DFT results

YBi2NpO8 (space group Cmmm); r2SCAN with spin–orbit coupling; valence spin splitting: 0.00 meV; valence spin splitting coefficient α: 0.00 eV Å; conduction spin splitting: 0.00 meV; conduction spin splitting coefficient α: 0.00 eV Å
C₁₂H₁₂Br₂CdN₂ (space group C2/c, no. 15); r2SCAN with spin–orbit coupling; valence spin splitting: 0.00 meV; valence spin splitting coefficient α: 0.00 eV Å; conduction spin splitting: 0.00 meV; conduction spin splitting coefficient α: 0.00 eV Å
ordered Li₂Te₀.₅S₀.₅ (space group P4/mmm, no. 123); r2SCAN with spin–orbit coupling; valence spin splitting: 0.00 meV; valence spin splitting coefficient α: 0.00 eV Å; conduction spin splitting: 0.00 meV; conduction spin splitting coefficient α: 0.00 eV Å
ordered In₀.₅Ga₀.₅S (space group C2/c, no. 15); r2SCAN with spin–orbit coupling; valence spin splitting: 0.00 meV; valence spin splitting coefficient α: 0.00 eV Å; conduction spin splitting: 0.00 meV; conduction spin splitting coefficient α: 0.00 eV Å
CsLiPb₂Cl₆ (space group P1, no. 1); r2SCAN with spin–orbit coupling; valence spin splitting: 0.00 meV; valence spin splitting coefficient α: 0.10 eV Å; conduction spin splitting: 430 meV; conduction spin splitting coefficient α: 1.8 eV Å
C7H7N5O2S (space group P-1); r2SCAN with spin–orbit coupling; valence spin splitting: 0.00 meV; valence spin splitting coefficient α: 0.00 eV Å; conduction spin splitting: 0.00 meV; conduction spin splitting coefficient α: 0.00 eV Å
Ba₂MoO₅ (space group I4mm, no. 107); r2SCAN with spin–orbit coupling; valence spin splitting: 1 meV; conduction spin splitting: 0.00 meV
NaSr2AcTe4 (space group P2/m); r2SCAN with spin–orbit coupling; valence spin splitting: 0.00 meV; valence spin splitting coefficient α: 0.00 eV Å; conduction spin splitting: 0.00 meV; conduction spin splitting coefficient α: 0.00 eV Å
SrAg₂SeS (space group I4cm, no. 108); r2SCAN with spin–orbit coupling; valence spin splitting: 0.00 meV; valence spin splitting coefficient α: 0.12 eV Å; conduction spin splitting: 0.00 meV; conduction spin splitting coefficient α: 0.14 eV Å
C₁₃H₁₃NO (space group P-1, no. 2); r2SCAN with spin–orbit coupling; valence spin splitting: 0.00 meV; valence spin splitting coefficient α: 0.00 eV Å; conduction spin splitting: 0.00 meV; conduction spin splitting coefficient α: 0.00 eV Å
BaZn(CO₃)₂ (space group R-3, no. 148); r2SCAN with spin–orbit coupling; valence spin splitting: 0.00 meV; valence spin splitting coefficient α: 0.00 eV Å; conduction spin splitting: 0.00 meV; conduction spin splitting coefficient α: 0.00 eV Å
C₇H₁₉CoN₁₂ (space group P-1, no. 2); r2SCAN with spin–orbit coupling; valence spin splitting: 0.00 meV; valence spin splitting coefficient α: 0.00 eV Å; conduction spin splitting: 0.00 meV; conduction spin splitting coefficient α: 0.00 eV Å
Cu₃NbTe₃Se (space group R3m, no. 160); r2SCAN with spin–orbit coupling; valence spin splitting: 6 meV; valence spin splitting coefficient α: 0.28 eV Å; conduction spin splitting: 0.00 meV; conduction spin splitting coefficient α: 0.10 eV Å
C₄H₄N₆ (space group Fdd2, no. 43); r2SCAN with spin–orbit coupling; valence spin splitting: 0.00 meV; conduction spin splitting: 0.00 meV
CaGa₂Br₈ (space group C2/m, no. 12); r2SCAN with spin–orbit coupling; valence spin splitting: 0.00 meV; valence spin splitting coefficient α: 0.00 eV Å; conduction spin splitting: 0.00 meV; conduction spin splitting coefficient α: 0.00 eV Å
Ag6Mo10O33 (space group P-1); r2SCAN with spin–orbit coupling; valence spin splitting: 0.00 meV; valence spin splitting coefficient α: 0.00 eV Å; conduction spin splitting: 0.00 meV; conduction spin splitting coefficient α: 0.00 eV Å
AgCdScCl6 (space group P-31c); r2SCAN with spin–orbit coupling; valence spin splitting: 0.00 meV; valence spin splitting coefficient α: 0.00 eV Å; conduction spin splitting: 0.00 meV; conduction spin splitting coefficient α: 0.00 eV Å
HfSe3 (space group P21/m); r2SCAN with spin–orbit coupling; valence spin splitting: 0.00 meV; valence spin splitting coefficient α: 0.00 eV Å; conduction spin splitting: 0.00 meV; conduction spin splitting coefficient α: 0.00 eV Å
C4H10INO (space group P21/c); r2SCAN with spin–orbit coupling; valence spin splitting: 0.00 meV; valence spin splitting coefficient α: 0.00 eV Å; conduction spin splitting: 0.00 meV; conduction spin splitting coefficient α: 0.00 eV Å
strontium yttrium tantalate (space group I4/m, no. 87); r2SCAN with spin–orbit coupling; valence spin splitting: 0.00 meV; valence spin splitting coefficient α: 0.00 eV Å; conduction spin splitting: 0.00 meV; conduction spin splitting coefficient α: 0.00 eV Å
CsRb3Cd2Pb2 (space group Pm); r2SCAN with spin–orbit coupling; valence spin splitting: 21 meV; conduction spin splitting: 63 meV; conduction spin splitting coefficient α: 0.95 eV Å
Fr2NiSe2 (space group Immm); r2SCAN with spin–orbit coupling; valence spin splitting: 0.00 meV; valence spin splitting coefficient α: 0.00 eV Å; conduction spin splitting: 0.00 meV; conduction spin splitting coefficient α: 0.00 eV Å
Cs₂SiSe₂S (space group C2/m, no. 12); r2SCAN with spin–orbit coupling; valence spin splitting: 0.00 meV; valence spin splitting coefficient α: 0.00 eV Å; conduction spin splitting: 0.00 meV; conduction spin splitting coefficient α: 0.00 eV Å
C13H13N (space group P21); r2SCAN with spin–orbit coupling; valence spin splitting: 0.00 meV; conduction spin splitting: 0.00 meV
C₆H₆KNaO₇ (space group P-1, no. 2); r2SCAN with spin–orbit coupling; valence spin splitting: 0.00 meV; valence spin splitting coefficient α: 0.00 eV Å; conduction spin splitting: 0.00 meV; conduction spin splitting coefficient α: 0.00 eV Å
KTl(SeH)₂ (space group I4/m, no. 87); r2SCAN with spin–orbit coupling; valence spin splitting: 0.00 meV; valence spin splitting coefficient α: 0.00 eV Å; conduction spin splitting: 0.00 meV; conduction spin splitting coefficient α: 0.00 eV Å
TlCaI₃ (space group Cmcm, no. 63); r2SCAN with spin–orbit coupling; valence spin splitting: 0.00 meV; valence spin splitting coefficient α: 0.00 eV Å; conduction spin splitting: 0.00 meV; conduction spin splitting coefficient α: 0.00 eV Å
Cs2TlRhBr6 (space group Fm-3m); r2SCAN with spin–orbit coupling; valence spin splitting: 0.00 meV; valence spin splitting coefficient α: 0.00 eV Å; conduction spin splitting: 0.00 meV; conduction spin splitting coefficient α: 0.00 eV Å
SrCe2ZnN4 (space group Cmcm); r2SCAN with spin–orbit coupling; valence spin splitting: 0.00 meV; valence spin splitting coefficient α: 0.00 eV Å; conduction spin splitting: 0.00 meV; conduction spin splitting coefficient α: 0.00 eV Å
C₁₆H₁₄N₂O₄S (space group P-1, no. 2); r2SCAN with spin–orbit coupling; valence spin splitting: 0.00 meV; valence spin splitting coefficient α: 0.00 eV Å; conduction spin splitting: 0.00 meV; conduction spin splitting coefficient α: 0.00 eV Å
KSrPSe4 (space group P21/m); r2SCAN with spin–orbit coupling; valence spin splitting: 0.00 meV; valence spin splitting coefficient α: 0.00 eV Å; conduction spin splitting: 0.00 meV; conduction spin splitting coefficient α: 0.00 eV Å
K2SnS4 (space group C2/m); r2SCAN with spin–orbit coupling; valence spin splitting: 0.00 meV; valence spin splitting coefficient α: 0.00 eV Å; conduction spin splitting: 0.00 meV; conduction spin splitting coefficient α: 0.00 eV Å